Calculated properties

1. Ru2Al3 [I4/mmm], S trapped at a vacancy of Al, the lowest of the inequivalent Al sites, S next to 4 Ru and 5 Al: RPBE on rescaled r2SCAN geometries (remark: not checked against measurements) interstitial S–vacancy binding energy without zero-point correction (positive = attractive) 4.29 eV, S–vacancy binding energy (relative to interstitial S, positive for attraction, with r2SCAN ZPE correction) 4.31 eV
2. Ta2N [P-31m], V_Ta–S complex, S coordinated by 5 Ta and 1 N, host N displaced from the lattice sites: r2SCAN+rVV10 on rescaled r2SCAN geometries (remark: not checked against measurements; the lowest interstitial has a host atom off its site, which may take a high barrier to reach; in the undisturbed crystal it would dissolve less, bind to vacancies more strongly and perhaps move faster) interstitial S–vacancy binding energy without zero-point correction (positive = attractive) 2.99 eV, S–vacancy binding energy (relative to interstitial S, positive for attraction, with r2SCAN ZPE correction) 3.01 eV